compound; method; remark; minimum adatom–Ru distance at the TS of the lowest-barrier hop [angstrom]; vertical distance above the clean surface's outermost atom at the saddle of the minimum-barrier hop [angstrom]; q_Bader(TS), lowest-barrier hop [e]; adatom local spin magnetic moment, magnitude, by Hirshfeld analysis at the saddle of the minimum-barrier hop [μ_B]
a single Co adatom on Ru(0001) under 3% of biaxial tension; r²SCAN+rVV10; the program warned about an electronic state; 2.32; 1.73; 0.18; 2.32